First-principles data

Calculations on Sc4AsS4 [I4/m] with MACE-MPA-0 (machine-learned potential) (remark: without LO-TO splitting) yield a highest optical phonon frequency at Γ of 279 cm-1. Calculations on ScPt₆Ga [P4/mmm, no. 123] with SevenNet-l3i5 (machine-learned potential) (remark: without LO-TO splitting) yield a highest optical phonon frequency at Γ of 237 cm-1. With r2SCAN+D3(BJ), we obtain for C₃S₈ [P1̄, no. 2] (at 3 GPa) (remark: without LO-TO splitting) a highest optical phonon frequency at Γ of 1450 cm-1. Calculations on Ag₂CuPO₄ [P1, no. 1] with SevenNet-l3i5 (machine-learned potential) (remark: without LO-TO splitting) yield a highest optical phonon frequency at Γ of 949 cm-1. Calculations on PbCaSn₂O₆ [P4/mmm, no. 123] with MACE-MPA-0 (machine-learned potential) (remark: without LO-TO splitting) yield a highest optical phonon frequency at Γ of 763 cm-1. With SevenNet-0 (machine-learned potential), we obtain for CaYB₂O₆ [R3̄, no. 148] (remark: without LO-TO splitting) a highest optical phonon frequency at Γ of 1064 cm-1. With DFT (PBEsol), we obtain for Ti4Pt5Pd [P4/mmm] (remark: without LO-TO splitting) a highest optical phonon frequency at Γ of 295 cm-1. Calculations on Ti2RuNi2Pt5 [P4/mmm] with PET-OMat-S (machine-learned potential) (remark: without LO-TO splitting) yield a highest optical phonon frequency at Γ of 276 cm-1. Calculations on ScCuHf₂N₄ [Cmcm, no. 63] with PET-OMat-S (machine-learned potential) (remark: without LO-TO splitting) yield a highest optical phonon frequency at Γ of 741 cm-1. With PET-MAD-S 1.6 (machine-learned potential), we obtain for Pb₂Mg₃S₄Se [R3m, no. 160] (remark: without LO-TO splitting) a highest optical phonon frequency at Γ of 362 cm-1. Calculations on C₆H₁₂N₂S₄ [P1̄, no. 2] with r2SCAN+D3(BJ) (remark: without LO-TO splitting) yield a highest optical phonon frequency at Γ of 3277 cm-1. Calculations on La6As2P3Te [C2/m] with DFT (PBEsol) (remark: without LO-TO splitting) yield a highest optical phonon frequency at Γ of 258 cm-1. Calculations on Sc₃Rh₂Pt [P4/mmm, no. 123] with PET-OMAD-S (machine-learned potential) (remark: without LO-TO splitting) yield a highest optical phonon frequency at Γ of 287 cm-1. Calculations on Ti₅In₃ [Cmmm, no. 65] with PET-OMat-S (machine-learned potential) (remark: without LO-TO splitting) yield a highest optical phonon frequency at Γ of 242 cm-1. With MACE-MPA-0 (machine-learned potential), we obtain for Na2Li2HfS2O2 [C2/m] (remark: without LO-TO splitting) a highest optical phonon frequency at Γ of 504 cm-1. With DFT (PBEsol), we obtain for ScTiFe2C [P4/mmm] (remark: without LO-TO splitting) a highest optical phonon frequency at Γ of 741 cm-1.